r2SCAN on r2SCAN+rVV10 geometries gives a free-standing (010) film of 8 cation layers cut from polar orthorhombic (Pca21) ZrO2 (polar axis c, in-plane lattice relaxed, with areas as cut, bare) (remark: not checked against measurements) a surface energy (mean of both faces) of 1.85 J/m2, an energy relative to the bulk monoclinic (P21/c) phase of 436.2 meV per cation, an energy of the crystal that it was cut from relative to the bulk monoclinic (P21/c) phase of 50.0 meV per cation and a magnitude of the difference between its faces' vacuum levels of 0.00 eV.

r2SCAN on r2SCAN+rVV10 geometries gives a free-standing (112) film of 8 cation layers cut from tetragonal (P42/nmc) HfO2 (indexed on a 3.6 × 3.6 × 5.2 Å cell, with 1 H2O taken up on each face per 36 Å² cell) (remark: the same calculation in r2SCAN+rVV10 missed its lab check; it may have no barrier to the lower form; only metastable) a surface energy (mean of both faces, relative to the crystal and free H2O at 0 K) of 0.67 J/m2 and an energy change from the bare film (per H2O taken up, negative if favorable) of -2.636 eV.

r2SCAN on r2SCAN+rVV10 geometries gives an M-phase (P21/c) Hf0.5Zr0.5O2 (101) film with 7 layers of metal ions and vacuum on both sides (alternating Hf/Zr atomic layers, clean surfaces) (remark: not checked against measurements) a surface energy (mean of both faces) of 1.78 J/m2, an energy relative to the bulk monoclinic (P21/c) phase of 652.2 meV per cation and a magnitude of the difference between its faces' vacuum levels of 0.02 eV.

LDA on r2SCAN+rVV10 geometries predicts that a (001) slab in vacuum with 5 cation layers cleaved from bulk α-PbO2-type TiO2 (space group Pbcn) (pristine surface, indexed using lattice parameters 4.5, 5.5 and 4.9 Å) (remark: not checked against measurements) has a surface energy (mean of both faces) of 1.47 J/m2 and a magnitude of the difference between its faces' vacuum levels of 0.00 eV.

LDA on rescaled PBEsol geometries gives the ruthenium(20-21) surface (space group P63/mmc) (vicinal, unreconstructed, terrace plane: (10-10), terrace termination: short d12, edge termination: lowest PBEsol energy, min. CN: 8 (Ru)) (remark: not checked against measurements) a surface energy of 3.64 J/m2.

rev-vdW-DF2 gives the hafnium monosilicide(101) surface (space group Pnma) (outer planes as cut: Hf/Hf/HfSi/Si at depths of 0.0/0.4/1.5/1.9 Å, axes: 6.9 × 3.8 × 5.2 Å) (remark: not checked against measurements) a surface energy (at mid-range chemical potentials) of 2.94 J/m2, a surface energy (Si-poor limit) of 2.74 J/m2 and a surface energy (Si-rich limit) of 3.13 J/m2.

optB88-vdW//rev-vdW-DF2 gives the titanium monosilicide(011) surface (space group Pnma) (outer planes as cut: Si2/Si2/Ti2/Ti2 at depths of 0.0/0.6/1.4/2.1 Å, axes: 6.5 × 3.6 × 5.0 Å) (remark: not checked against measurements) a surface energy (at mid-range chemical potentials) of 2.07 J/m2.